Computed values

Crystal & System & Method & Calculated minimum vertical band gap [eV] \\
\hline
kesterite-type Cu2ZnSnS4 & biaxially strained by +3% in the (001) plane & B3LYP & 1.376 \\